ScMn6As4 (space group P-6m2)
functional: DFT (r2SCAN)
formation energy: -0.53 eV/atom

LaPt$_2$Al$_2$ (space group #129)
functional: DFT (r2SCAN)
volume: 19.5 Å³/atom